| compound | symmetry | method | remark | ΔH$_{mix}$ relative to Ge$_2$Si$_5$C (Amm2) and Ge$_2$Sn$_5$C (Amm2) [meV per atom] |
|---|---|---|---|---|
| orthorhombic CGe$_2$Si$_3$Sn$_2$ | Amm2 | DFT (PBEsol) | doubtful: the cell and its end members may not have kept one structure | 10.53 |